Simulation summary

With r²SCAN, we obtain for Mo4Rh5Zn in P4/mmm an electrons per atom (filled shells, Mo 4d) of 5.1, a band centre from the Fermi level (filled shells, Mo 4d) of -2.80 eV, an electrons per atom (filled shells, Rh 4d) of 8.2, a band centre from the Fermi level (filled shells, Rh 4d) of -3.04 eV, an electrons per atom (filled shells, Zn 3d) of 10 and a band centre from the Fermi level (filled shells, Zn 3d) of -7.14 eV.